At the G0W0 from r²SCAN + r²SCAN relaxation energies level, substitutional Gd on the C site in 4H-SiC (on the 2a site with 4 Si neighbours at a mean 1.89 Å) (remark: a charge may not be stable; the host's gap may be too narrow; not converged with the cell's size; not checked against measurements; 4f levels left out) shows a transition level above valence band (0/-1) of 2.67 eV.